Crystal; Symmetry; Method; Remark; Formation energy [eV atom⁻¹]
In3GaSe4; R3m; TPSS; doubtful: it includes the strain energy of another functional's geometry; -0.51
SnAuSb; P3m1, trigonal; DFT (LDA); -; -0.13